DFT results

crystal; space group; case; method; IP [eV]
Ba2BiInS5; Cmc21; (010)-oriented surface; r2SCAN+rVV10; 5.8
Sr3CaTi4O12; C2; (20-3)-oriented surface; r2SCAN+rVV10; 5.7
K3SiTe3; C2/m; (010)-oriented surface; r2SCAN+rVV10; 3.4
Li2ZnF4; Imma; (101)-oriented surface; DFT-r2SCAN; 6.7